Simulation summary

Q: What does DFT (r2SCAN) give for Au3Zn2Al2 in No. 12?
A: The bulk resistivity times mean free path along the axis where the product is largest is 12.6 ×10⁻¹⁶ Ω m².